Q: What does LDA give for CaAg$_2$S$_2$ in P-3m1?
A: The bulk modulus is 80 GPa.

Task: estimate the PET-OMAD-S (machine-learned potential) result for Sr4BrCl7 in P-43m.
Answer: bulk modulus 37 GPa

Task: estimate the HSE06 result for BaLa$_2$Hg$_3$ in P4/mmm.
Answer: bulk modulus 41 GPa

Q: What does PET-OMAD-S (machine-learned potential) give for AlZr$_6$Sn in P-6m2?
A: The bulk modulus is 101 GPa.

Task: estimate the PET-OMat-S (machine-learned potential) result for MoHfWO₆ in No. 149.
Answer: bulk modulus 207 GPa

Task: estimate the PBEsol result for In$_3$Ga$_2$Al$_2$P$_7$ in R3m.
Answer: bulk modulus 76 GPa

Task: estimate the SOGGA11 result for Hf$_3$TiRh$_4$As$_4$ in P-43m.
Answer: bulk modulus 157 GPa

Q: What does HSE12s give for NiPd$_2$In$_3$ in P-3m1?
A: The bulk modulus is 131 GPa.

Q: What does LDA give for LiHfRhPb in F-43m?
A: The bulk modulus is 141 GPa.

Task: estimate the PET-MAD-S 1.6 (machine-learned potential) result for InGaBSb$_3$ in Imm2.
Answer: bulk modulus 58 GPa

Task: estimate the MACE-MPA-0 (machine-learned potential) result for FeNi$_3$S$_4$ in P-43m.
Answer: bulk modulus 58 GPa

Q: What does PET-MAD-S 1.6 (machine-learned potential) give for Nb$_3$W$_5$ in Im-3m?
A: The bulk modulus is 185 GPa.

Q: What does PBEsol give for ZnSc$_4$P$_4$S in R3m?
A: The bulk modulus is 64 GPa.

Task: estimate the MACE-MPA-0 (machine-learned potential) result for MgZn4Te5 in I-4m2.
Answer: bulk modulus 44 GPa

Task: estimate the PBEsol result for Zr$_6$InZn in Pm-3.
Answer: bulk modulus 107 GPa

Q: What does PBEsol give for SrLa$_2$Zn$_3$ in P4/mmm?
A: The bulk modulus is 43 GPa.

Q: What does LDA give for Sr$_2$CdO$_3$ in I4/mmm?
A: The bulk modulus is 116 GPa.

Q: What does EAM (force field) give for Ni$_5$Pt$_3$Al$_2$ in Pm?
A: The bulk modulus is 157 GPa.

Q: What does PBEsol give for RbKAu$_2$SeS in Amm2?
A: The bulk modulus is 14 GPa.

Task: estimate the PET-MAD-S 1.6 (machine-learned potential) result for LaCuSi$_3$ in I4mm.
Answer: bulk modulus 101 GPa

Q: What does PBEsol give for Ni$_2$AgSb in Fm-3m?
A: The bulk modulus is 156 GPa.

Q: What does r2SCAN give for GaAl$_2$N$_3$ in Cmc2$_1$?
A: The bulk modulus is 207 GPa.

Q: What does PBEsol give for BaLa$_3$Zn$_2$ in P4mm?
A: The bulk modulus is 28 GPa.

Q: What does PBEsol give for NiSc$_2$SiO$_6$ in R-3?
A: The bulk modulus is 165 GPa.

Task: estimate the SevenNet-0 (machine-learned potential) result for Y$_2$Ru$_3$Pt in R-3m.
Answer: bulk modulus 182 GPa

Task: estimate the SevenNet-0 (machine-learned potential) result for MgCdZn$_2$Te$_4$ in P-42m.
Answer: bulk modulus 38 GPa

Task: estimate the rVV10 result for PbCdBr2I2 in C2/m.
Answer: bulk modulus 19 GPa

Q: What does HSE06 give for V$_4$AlMo$_3$ in Fmmm?
A: The bulk modulus is 227 GPa.

Task: estimate the HSE06 result for V$_2$PtC in R3m.
Answer: bulk modulus 275 GPa

Q: What does PET-OMat-S+D3(BJ) (machine-learned potential) give for Hg$_3$SSe$_2$ in Cmc2$_1$?
A: The bulk modulus is 49 GPa.

Task: estimate the PBEsol result for Ba$_6$In$_2$ON in Fm-3m.
Answer: bulk modulus 36 GPa

Q: What does PET-OMAD-S (machine-learned potential) give for VCuGa$_2$ in P4/mmm?
A: The bulk modulus is 136 GPa.